Simulation summary

## reaction Ru(CH2CHCH2)2(cod)* → Ru(CH2CHCH2)(CH2CHCH)(cod)* + H* on Ru(0001) precovered with 7.5 CO per nm², 1.59 nm² cell, cod: 1,5-cyclooctadiene
harmonic transition-state theory on r²SCAN+rVV10//rev-vdW-DF2 results
remark: the same calculation in rev-vdW-DF2 missed its lab check on clean surfaces' barriers; may be too fast, as any rise to the separated fragments isn't counted
lg(k_fwd/s⁻¹) at 200 °C: 7.7
lg(k_fwd/s⁻¹) at 300 °C: 8.6
lg(k_fwd/s⁻¹) at 400 °C: 9.3